First-principles data

When Zn2SeTe (P-4m2) is calculated with PET-OMAD-S (machine-learned potential), the relative energy E_rel (reference: P3m1 structure) is -8.56 meV atom⁻¹.
We ran r2SCAN on Mg2STe (R3m) and found that its relative energy E_rel (reference: P3m1 structure) is 6.98 meV atom⁻¹.